Simulation summary

When β-LiAl ((001)-plane biaxial strain: -1.5%) is calculated with GGA-PBEsol (remark: without LO-TO splitting), the highest optical phonon frequency at Γ is 378 cm⁻¹.
When an atomically thin sheet of ordered SnS0.5Se0.5 is calculated with GGA-PBE (remark: without LO-TO splitting), the highest optical phonon frequency at Γ is 265 cm⁻¹.
When PbCaHf2O6 (P4/mmm) is calculated with MACE-MPA-0+D3(BJ) (machine-learned potential) (remark: without LO-TO splitting), the highest optical phonon frequency at Γ is 834 cm⁻¹.
When ordered CuIn0.5Al0.5O2 (Imm2, #44) is calculated with SevenNet-l3i5+D3(BJ) (machine-learned potential) (remark: without LO-TO splitting), the highest optical phonon frequency at Γ is 750 cm⁻¹.